Simulation summary

Q: What does DFT-r2SCAN give for a neutral Cl vacancy in YH2Cl in P6/mmm (32-atom cell, from the pure elements)?
A: The formation energy is 4.78 eV.

Q: What does HSE03 give for the Ag1 Au1 K2 S2 (100) surface in C2/m (12.1 Å film)?
A: The computed smallest direct gap is 2.723 eV.

Task: estimate the PET-OMAD-S+D3(BJ) (machine-learned potential) result for the double perovskite Ba2CaTeO6 (110) surface (8.9 Å film).
Answer: surface energy 1.48 J/m2

Q: What does r²SCAN+rVV10+SOC give for Mg14InSn in P4/mmm?
A: The density of states within about 0.4 eV of the Fermi level is 0.386 states/eV per atom.